Relaxed structures from a DFT study of C on Ga's site at the As core of the Frank partial of vacancy type in GaAs (F-43m)

They can include metastable forms and reference structures, such as a clean host or a free molecule. Learned potentials proposed many of the starting structures, and made any amorphous part.

The defect in the dipole's cell (As308CGa307, charge +2, net moment 1 μB), relaxed in r2SCAN:
616
Lattice="21.3215 -21.2769 -1.8854 20.0624 21.2769 1.9412 0 0 16.0337" pbc="T T T"
Ga 26.276 -11.036 0.036
As 26.285 -8.581 0.034
Ga 21.698 -7.75 0.047
Ga 28.537 -7.627 0.015
As 33.071 -7.48 0.035
Ga 7.88 -6.621 0.04
As 21.71 -5.304 0.043
As 28.513 -5.218 0.024
As 14.848 -4.948 0.045
Ga 24.012 -4.542 0.036
Ga 17.196 -4.337 0.048
As 7.939 -4.141 0.028
Ga 30.559 -3.897 0.037
Ga 10.307 -3.584 -0.032
Ga 3.349 -2.956 0.033
As 24.111 -2.108 0.033
Ga 29.556 -1.707 0.036
Ga 26.379 -1.228 0.021
As 3.491 -0.469 0.047
As 19.101 -18.344 0.093
Ga 21.484 -17.575 0.098
As 21.574 -15.112 0.075
Ga 23.926 -14.331 0.068
Ga 16.943 -14.098 0.076
As 23.96 -11.869 0.053
As 16.998 -11.63 0.066
Ga 19.341 -10.94 0.062
Ga 12.432 -10.4 0.074
As 19.374 -8.487 0.055
As 12.446 -7.94 0.084
Ga 14.813 -7.387 0.052
Ga 35.274 -6.277 0.055
As 35.28 -3.75 0.051
Ga 37.637 -2.859 0.057
As 17.266 -1.912 0.073
Ga 19.585 -1.175 0.053
As 37.708 -0.361 0.051
As 13.198 1.835 0.267
As 16.121 1.462 1.784
Ga 9.444 7.567 1.807
As 14.127 7.545 1.891
As 9.525 10.019 1.881
Ga 11.688 11.311 1.921
As 27.464 -11.784 2.05
Ga 29.686 -10.646 2.032
As 29.762 -8.183 2.039
Ga 25.146 -7.765 2.041
Ga 31.896 -6.808 2.046
As 25.151 -5.315 2.039
Ga 20.612 -4.45 2.048
Ga 27.413 -4.395 2.027
As 31.891 -4.297 2.042
Ga 13.721 -4.044 2.02
As 4.507 -3.828 2.033
Ga 6.895 -3.16 2.031
Ga 34.055 -2.949 2.05
As 27.736 -1.965 2.031
As 13.66 -1.615 1.998
Ga 23.006 -1.247 2.04
Ga 16.032 -0.994 1.963
As 7.168 -0.641 2.027
As 34.064 -0.317 2.043
Ga 4.8 0.322 2.025
Ga 31.875 0.989 2.032
As 23 1.181 2.045
Ga 25.311 1.956 2.033
Ga 18.483 2.131 1.975
As 4.949 2.825 2.022
As 32.159 3.473 2.022
Ga 34.542 4.029 2.025
As 25.315 4.362 2.025
Ga 27.66 4.93 2.021
Ga 20.886 5.322 2.034
As 7.335 6.196 1.955
As 34.651 6.518 2.012
As 27.732 7.364 2.006
As 20.864 7.753 1.998
Ga 30.11 7.867 2.008
Ga 23.181 8.493 1.998
Ga 16.349 8.558 1.966
As 30.128 10.327 1.998
As 23.2 10.934 1.985
As 16.31 10.998 1.95
Ga 25.542 11.618 1.99
Ga 18.617 11.854 1.966
As 25.576 14.069 1.979
As 18.637 14.31 1.957
Ga 20.977 15.1 1.968
As 21.042 17.561 1.961
As 22.671 -18.404 2.109
Ga 17.934 -17.491 2.096
As 25.107 -15.142 2.077
As 18.058 -15.01 2.081
Ga 20.415 -14.272 2.081
Ga 27.442 -14.279 2.057
As 20.472 -11.806 2.067
As 13.547 -11.331 2.068
Ga 22.807 -11.039 2.059
Ga 15.897 -10.711 2.069
As 22.836 -8.582 2.051
As 15.921 -8.256 2.064
As 8.965 -7.552 2.052
Ga 18.266 -7.612 2.06
Ga 11.314 -6.951 2.057
As 18.293 -5.169 2.059
As 11.327 -4.456 2.065
As 20.696 -2.012 2.051
Ga 38.946 0.451 2.054
Ga 7.335 3.631 2.05
As 18.597 4.542 2.068
Ga 14.011 5.144 2.146
As 11.566 4.75 2.606
As 12.681 1.587 3.37
As 10.849 6.894 3.671
Ga 14.983 2.152 3.932
Ga 12.937 8.226 3.885
As 12.913 10.662 3.913
As 15.152 14.232 3.944
As 17.501 17.59 3.95
As 26.278 -8.579 4.049
As 12.449 -7.922 4.037
Ga 28.514 -7.595 4.033
As 33.085 -7.507 4.04
As 28.501 -5.197 4.039
As 14.822 -4.884 4.048
Ga 24.012 -4.543 4.044
Ga 17.164 -4.258 4.027
Ga 30.559 -3.897 4.046
Ga 3.351 -2.957 4.03
As 24.107 -2.109 4.048
As 17.201 -1.812 3.986
Ga 29.555 -1.708 4.024
Ga 26.376 -1.235 4.043
Ga 19.541 -1.15 4.023
As 3.498 -0.472 4.006
Ga 1.155 0.398 4
As 30.533 0.495 4.04
Ga 35.355 0.507 4.04
As 26.4 1.146 4.046
As 19.489 1.28 4.032
Ga 21.82 2.029 4.015
As 35.616 3.042 4.033
Ga 3.734 3.659 4.011
As 28.743 4.116 4.045
As 21.933 4.458 4.046
Ga 31.13 4.478 4.039
Ga 24.243 5.196 4.046
As 31.214 6.938 4.018
Ga 33.577 7.483 4.019
As 24.281 7.627 4.003
As 17.452 7.785 3.996
Ga 26.623 8.282 3.989
Ga 19.752 8.595 4.003
As 26.65 10.718 3.988
As 19.756 11.038 3.979
Ga 29.024 11.26 3.999
Ga 15.139 11.755 3.953
Ga 22.085 11.802 3.986
As 22.124 14.257 3.974
Ga 24.478 14.974 3.984
Ga 17.468 15.121 3.958
Ga 19.869 18.397 3.96
As 19.965 20.875 3.952
As 19.104 -18.346 4.105
Ga 21.487 -17.579 4.115
As 21.573 -15.115 4.09
Ga 23.925 -14.336 4.084
Ga 16.941 -14.104 4.082
As 23.954 -11.872 4.067
As 16.998 -11.636 4.07
Ga 26.266 -11.036 4.055
Ga 19.34 -10.941 4.07
Ga 12.439 -10.383 4.056
As 19.375 -8.487 4.062
Ga 21.699 -7.749 4.055
Ga 14.807 -7.337 4.058
Ga 7.861 -6.629 4.057
Ga 35.278 -6.283 4.059
As 21.709 -5.303 4.052
As 7.899 -4.152 4.061
As 35.281 -3.754 4.05
Ga 37.637 -2.858 4.065
Ga 12.677 -0.698 4.106
As 37.706 -0.361 4.056
As 8.504 2.619 4.073
As 15.202 4.515 4.124
Ga 17.465 5.363 4.057
Ga 10.264 -3.627 4.17
Ga 8.228 0.11 4.157
Ga 10.94 3.12 4.303
As 10.34 -1.202 4.802
Ga 28.614 1.826 4.801
Ga 9.567 7.294 5.828
As 9.608 9.842 5.848
As 7.342 6.149 5.919
As 14 7.504 5.949
Ga 11.703 11.268 5.922
As 27.485 -11.804 6.045
Ga 29.719 -10.685 5.968
As 29.775 -8.21 6.008
Ga 31.903 -6.821 6.042
As 18.268 -5.145 6.036
Ga 20.592 -4.444 6.046
Ga 27.41 -4.387 6.045
As 31.896 -4.305 6.047
As 4.464 -3.847 6.044
As 20.642 -2.007 6.039
As 27.749 -1.96 6.045
Ga 22.962 -1.251 6.038
Ga 4.653 0.341 6.04
Ga 31.932 0.867 6.042
As 22.909 1.176 6.024
Ga 25.202 1.913 6.024
As 4.938 2.824 6.017
As 32.156 3.408 6.031
Ga 7.348 3.613 6.05
Ga 34.528 4.019 6.035
As 25.352 4.341 6.03
Ga 27.683 5.062 6.027
Ga 20.823 5.303 6.047
As 34.648 6.51 6.026
As 27.716 7.461 6.013
As 20.867 7.741 6.003
Ga 30.112 7.888 6.015
Ga 16.256 8.512 5.99
Ga 23.182 8.488 6.005
As 30.136 10.344 6.005
As 23.195 10.928 5.992
As 16.287 10.971 5.967
Ga 25.54 11.591 5.998
Ga 18.598 11.842 5.979
As 25.565 14.046 5.991
As 18.629 14.303 5.966
Ga 20.972 15.096 5.974
As 21.042 17.559 5.964
As 22.688 -18.404 6.124
Ga 17.932 -17.491 6.104
As 25.13 -15.144 6.085
As 18.055 -15.009 6.089
Ga 20.41 -14.268 6.089
Ga 27.483 -14.306 6.063
As 20.469 -11.802 6.077
As 13.536 -11.308 6.073
Ga 22.802 -11.035 6.068
Ga 15.894 -10.715 6.066
As 22.833 -8.577 6.061
As 15.916 -8.262 6.051
Ga 25.142 -7.758 6.052
As 8.973 -7.567 6.058
Ga 18.255 -7.592 6.052
Ga 11.355 -7.085 6.07
As 25.148 -5.309 6.05
As 11.403 -4.653 6.073
Ga 13.732 -3.991 6.067
Ga 6.828 -3.167 6.065
Ga 34.072 -2.97 6.057
As 13.842 -1.54 6.091
Ga 16.192 -1.013 6.056
As 6.911 -0.635 6.092
As 34.123 -0.349 6.052
Ga 38.954 0.449 6.063
As 16.04 1.386 6.065
Ga 18.375 2.121 6.055
As 18.52 4.541 6.079
Ga 13.901 5.063 6.104
As 12.111 3.4 6.397
As 10.374 -1.178 7.328
Ga 28.604 1.827 7.273
As 10.733 6.8 7.884
As 12.883 10.639 7.946
Ga 26.278 -11.036 8.049
As 26.286 -8.581 8.049
Ga 28.538 -7.626 8.026
As 28.514 -5.219 8.037
As 14.842 -4.947 8.039
Ga 24.001 -4.535 8.048
As 7.912 -4.165 8.047
Ga 30.561 -3.899 8.048
Ga 10.274 -3.613 7.976
As 24.093 -2.101 8.041
Ga 26.365 -1.229 8.032
Ga 8.323 0.198 7.97
Ga 1.153 0.399 8.042
As 30.526 0.497 8.039
As 26.38 1.153 8.02
As 19.55 1.266 8.034
Ga 21.856 2.022 8.045
As 35.616 3.039 8.04
Ga 3.761 3.658 8.023
As 28.742 4.121 8.013
As 21.932 4.454 8.04
Ga 31.13 4.479 8.018
Ga 24.239 5.195 8.015
As 31.213 6.94 8.017
Ga 33.572 7.499 8.022
As 24.277 7.625 8.014
As 17.454 7.783 7.99
Ga 12.837 8.183 7.952
Ga 26.618 8.277 8.034
Ga 19.752 8.59 7.996
As 26.643 10.71 8.013
As 19.754 11.033 7.985
Ga 29.014 11.252 8.009
Ga 15.116 11.746 7.964
Ga 22.08 11.795 7.992
As 15.145 14.23 7.956
As 22.112 14.248 7.983
Ga 24.461 14.96 7.989
Ga 17.465 15.122 7.967
As 17.504 17.593 7.958
Ga 19.876 18.401 7.968
As 19.991 20.879 7.961
As 19.102 -18.344 8.111
Ga 21.485 -17.576 8.116
As 21.574 -15.112 8.091
Ga 23.927 -14.331 8.081
Ga 16.942 -14.096 8.089
As 23.961 -11.869 8.068
As 16.996 -11.627 8.074
Ga 19.336 -10.926 8.074
Ga 12.431 -10.399 8.09
As 19.364 -8.467 8.064
As 12.443 -7.94 8.098
Ga 21.691 -7.741 8.06
As 33.079 -7.491 8.06
Ga 14.809 -7.383 8.054
Ga 7.866 -6.637 8.059
Ga 35.277 -6.28 8.075
As 21.697 -5.294 8.052
Ga 17.185 -4.31 8.062
As 35.282 -3.752 8.071
Ga 3.349 -2.955 8.051
Ga 37.638 -2.86 8.075
As 17.238 -1.888 8.078
Ga 29.555 -1.71 8.052
Ga 19.556 -1.164 8.066
Ga 12.689 -0.578 8.065
As 3.491 -0.469 8.068
As 37.708 -0.362 8.069
Ga 35.357 0.505 8.063
As 8.574 2.81 8.07
As 15.116 4.519 8.147
Ga 17.394 5.36 8.085
Ga 14.964 2.122 8.226
Ga 10.722 4.277 8.227
As 12.603 1.758 8.88
Ga 9.478 7.542 9.823
As 9.54 10 9.902
Ga 11.698 11.295 9.949
Ga 29.682 -10.638 10.035
As 29.76 -8.177 10.05
As 25.146 -5.312 10.048
Ga 27.409 -4.393 10.037
Ga 13.725 -4.122 10.044
As 27.731 -1.963 10.037
As 13.708 -1.723 10.025
As 7.169 -0.652 10.047
Ga 4.806 0.319 10.046
Ga 31.874 0.989 10.045
Ga 25.295 1.953 10.043
As 4.976 2.821 10.046
As 32.159 3.473 10.038
Ga 34.542 4.03 10.04
As 25.313 4.36 10.035
Ga 27.658 4.929 10.035
Ga 20.842 5.312 10.041
As 7.356 6.185 9.972
As 34.65 6.52 10.028
As 27.73 7.363 10.022
As 14.099 7.638 9.961
As 20.854 7.747 10.011
Ga 30.109 7.866 10.024
Ga 23.171 8.485 10.015
Ga 16.344 8.58 9.989
As 30.126 10.325 10.014
As 23.193 10.927 10.001
As 16.312 11.017 9.975
Ga 25.533 11.608 10.006
Ga 18.618 11.865 9.985
As 25.564 14.056 9.995
As 18.638 14.318 9.975
Ga 20.978 15.104 9.985
As 21.042 17.563 9.979
As 22.676 -18.405 10.125
Ga 17.933 -17.489 10.111
As 25.105 -15.144 10.089
As 18.057 -15.007 10.095
Ga 20.413 -14.267 10.093
Ga 27.439 -14.282 10.057
As 20.469 -11.801 10.077
As 27.464 -11.786 10.061
As 13.547 -11.33 10.084
Ga 22.804 -11.035 10.07
Ga 15.899 -10.715 10.079
As 22.832 -8.577 10.061
As 15.923 -8.263 10.066
Ga 25.143 -7.762 10.052
As 8.959 -7.563 10.069
Ga 18.262 -7.597 10.077
Ga 11.307 -6.963 10.075
Ga 31.896 -6.806 10.061
As 18.284 -5.15 10.079
As 11.318 -4.474 10.078
Ga 20.605 -4.445 10.063
As 31.891 -4.296 10.056
As 4.503 -3.833 10.052
Ga 6.89 -3.168 10.052
Ga 34.056 -2.949 10.066
As 20.687 -2.007 10.06
Ga 22.998 -1.243 10.054
Ga 16.084 -1.073 10.081
As 34.063 -0.316 10.059
Ga 38.946 0.451 10.072
As 22.979 1.184 10.053
As 16.252 1.318 10.145
Ga 18.522 2.1 10.07
Ga 7.38 3.619 10.06
As 18.55 4.526 10.057
Ga 13.978 5.252 10.172
As 11.571 4.721 10.678
As 12.789 1.457 11.416
As 10.839 6.869 11.726
Ga 28.51 -7.591 12.043
As 28.496 -5.193 12.05
Ga 3.351 -2.96 12.049
Ga 29.553 -1.705 12.037
As 3.501 -0.474 12.025
Ga 1.157 0.397 12.019
As 35.615 3.044 12.049
Ga 3.742 3.657 12.022
As 21.938 4.457 12.044
As 31.214 6.939 12.034
Ga 33.577 7.484 12.035
As 24.282 7.626 12.018
As 17.45 7.778 12.011
Ga 12.91 8.224 11.959
Ga 26.622 8.28 12.005
Ga 19.75 8.591 12.017
As 12.905 10.662 11.969
As 26.646 10.714 12.004
As 19.754 11.035 11.996
Ga 29.02 11.252 12.016
Ga 15.135 11.752 11.981
Ga 22.083 11.799 12.002
As 15.15 14.23 11.969
As 22.121 14.254 11.992
Ga 24.474 14.97 12.001
Ga 17.467 15.12 11.978
As 17.501 17.589 11.969
Ga 19.869 18.396 11.978
As 19.966 20.874 11.972
As 19.102 -18.344 12.12
Ga 21.485 -17.578 12.126
As 21.57 -15.113 12.102
Ga 23.922 -14.333 12.094
Ga 16.941 -14.102 12.098
As 23.95 -11.87 12.079
As 16.997 -11.634 12.086
Ga 26.262 -11.034 12.064
Ga 19.341 -10.941 12.083
Ga 12.438 -10.387 12.074
As 26.274 -8.577 12.06
As 19.375 -8.488 12.074
As 12.45 -7.928 12.056
Ga 21.699 -7.749 12.069
As 33.077 -7.492 12.066
Ga 14.819 -7.382 12.076
Ga 7.859 -6.635 12.074
Ga 35.276 -6.279 12.079
As 21.711 -5.303 12.064
As 14.85 -4.946 12.06
Ga 24.014 -4.543 12.058
Ga 17.184 -4.284 12.094
As 7.899 -4.16 12.08
Ga 30.555 -3.894 12.055
As 35.28 -3.751 12.069
Ga 37.636 -2.858 12.083
As 24.11 -2.109 12.058
As 17.242 -1.843 12.096
Ga 19.572 -1.163 12.059
Ga 26.38 -1.233 12.056
Ga 12.699 -0.844 12.082
As 37.706 -0.36 12.073
As 30.536 0.496 12.056
Ga 35.356 0.509 12.054
As 26.405 1.148 12.052
As 19.553 1.267 12.102
Ga 21.864 2.027 12.064
Ga 15.046 2.127 12.111
As 8.573 2.606 12.109
As 28.743 4.119 12.059
As 15.198 4.504 12.114
Ga 31.131 4.479 12.054
Ga 24.246 5.197 12.055
Ga 17.466 5.354 12.062
Ga 10.266 -3.648 12.19
Ga 8.241 0.109 12.17
Ga 11.069 2.95 12.318
As 10.353 -1.219 12.819
Ga 28.618 1.828 12.814
Ga 9.518 7.333 13.82
As 7.321 6.155 13.93
As 9.588 9.869 13.863
Ga 29.7 -10.668 13.983
As 29.767 -8.196 14.024
As 13.901 -1.643 14.036
Ga 25.237 1.914 14.047
As 4.947 2.825 14.029
As 32.156 3.41 14.047
As 25.357 4.343 14.042
Ga 27.686 5.065 14.041
As 34.648 6.511 14.042
As 14.014 7.45 14.011
As 27.718 7.463 14.029
As 20.877 7.745 14.016
Ga 30.114 7.886 14.032
Ga 16.265 8.493 14.011
Ga 23.19 8.491 14.022
As 30.136 10.341 14.023
As 23.197 10.929 14.008
As 16.286 10.955 13.99
Ga 11.686 11.29 13.954
Ga 25.541 11.591 14.015
Ga 18.597 11.833 13.998
As 25.564 14.044 14.008
As 18.627 14.295 13.986
Ga 20.97 15.092 13.993
As 21.041 17.555 13.983
As 22.683 -18.403 14.135
Ga 17.931 -17.489 14.12
As 25.119 -15.142 14.099
As 18.055 -15.008 14.106
Ga 20.411 -14.27 14.104
Ga 27.467 -14.299 14.078
As 20.469 -11.804 14.091
As 27.474 -11.798 14.059
As 13.537 -11.311 14.091
Ga 22.803 -11.036 14.084
Ga 15.896 -10.724 14.091
As 22.834 -8.579 14.076
As 15.921 -8.275 14.082
Ga 25.144 -7.76 14.067
As 8.975 -7.567 14.076
Ga 18.265 -7.622 14.079
Ga 11.357 -7.088 14.09
Ga 31.892 -6.8 14.059
As 25.15 -5.31 14.065
As 18.293 -5.182 14.076
As 11.415 -4.654 14.097
Ga 20.61 -4.458 14.071
Ga 27.412 -4.388 14.062
As 31.888 -4.287 14.063
Ga 13.766 -4.076 14.07
As 4.468 -3.847 14.062
Ga 6.834 -3.167 14.082
Ga 34.07 -2.963 14.073
As 20.673 -2.022 14.068
As 27.752 -1.96 14.06
Ga 22.988 -1.259 14.063
Ga 16.205 -0.982 14.148
As 6.928 -0.632 14.11
As 34.125 -0.346 14.067
Ga 4.661 0.341 14.056
Ga 38.953 0.45 14.078
Ga 31.936 0.868 14.058
As 22.956 1.169 14.056
Ga 18.455 2.135 14.119
Ga 7.359 3.619 14.053
Ga 34.528 4.02 14.052
As 18.571 4.545 14.069
Ga 20.869 5.312 14.053
Ga 14.045 5 14.175
As 16.065 1.484 14.344
As 12.13 3.447 14.581
As 10.419 -1.127 15.346
Ga 28.617 1.829 15.288
Ga 12.792 -0.608 15.92
As 10.674 6.851 15.871
Ga 8.329 0.22 15.991
As 26.402 1.152 16.048
Ga 3.754 3.661 16.03
As 28.742 4.123 16.029
Ga 31.131 4.48 16.036
Ga 24.256 5.199 16.032
As 31.214 6.94 16.035
Ga 33.573 7.497 16.04
As 24.284 7.628 16.032
As 17.446 7.73 16.006
Ga 12.829 8.17 15.975
Ga 19.75 8.563 16.012
As 12.875 10.628 15.962
As 26.646 10.713 16.03
As 19.749 11.012 16.001
Ga 29.017 11.252 16.026
Ga 15.112 11.738 15.981
Ga 22.077 11.787 16.01
As 15.142 14.224 15.973
As 22.111 14.242 16
Ga 24.461 14.958 16.006
Ga 17.463 15.118 15.984
As 17.502 17.59 15.975
Ga 19.874 18.399 15.985
As 19.989 20.878 15.977
Ga 1.152 0.4 16.055
As 30.533 0.496 16.056
Ga 35.357 0.507 16.08
As 19.616 1.257 16.063
Ga 21.911 2.026 16.07
C 15.198 2.204 16.114
As 8.559 2.851 16.098
As 35.615 3.04 16.057
As 21.952 4.458 16.057
Ga 17.49 5.297 16.101
Ga 26.624 8.28 16.052
As 15.243 4.246 16.185
Ga 10.636 4.402 16.307
